Calculated properties

With DFT (r2SCAN), we obtain for a Si vacancy with added 3 H near the interface of SiO2 on Si(001) (model 3) (3.4 Å into the Si from interface 1) (remark: one site in one model; includes a wider rearrangement of the stack; not checked against measurements) a binding energy (positive if bound) relative to 3 separate atoms of interstitial H 8.3 Å into the Si (Fermi level at the CBM of Si) of 6.11 eV.